Calculated properties

- Cu3OPSe3 (space group #8): r2SCAN 4p orbital population per Se atom (occupied states) 4.6, Se 4p-band center vs. VBM (occupied states) -4.29 eV
- Pd3Au4Zn (space group C2/m): r2SCAN 4d orbital population per Pd atom (occupied states) 9.4, palladium 4d band centre (filled states only, Fermi level at zero) -2.29 eV, 5d orbital population per Au atom (occupied states) 9.7, gold 5d band centre (filled states only, Fermi level at zero) -4.43 eV, 3d orbital population per Zn atom (occupied states) 10, zinc 3d band centre (filled states only, Fermi level at zero) -7.57 eV
- Ca2Ni4Ge3 (space group Cmce): r2SCAN 3d orbital population per Ni atom (occupied states) 9.0, nickel 3d band centre (filled states only, Fermi level at zero) -1.95 eV, 4s orbital population per Ge atom (occupied states) 1.5, germanium 4s band centre (filled states only, Fermi level at zero) -9.08 eV, 4p orbital population per Ge atom (occupied states) 3.3, germanium 4p band centre (filled states only, Fermi level at zero) -3.51 eV
- K2Nb3O12Pu (space group #166): r²SCAN+U 4d orbital population per Nb atom (occupied states) 2.5, Nb 4d-band center vs. VBM (occupied states) -3.47 eV, 2p orbital population per O atom (occupied states) 4.7, O 2p-band center vs. VBM (occupied states) -2.13 eV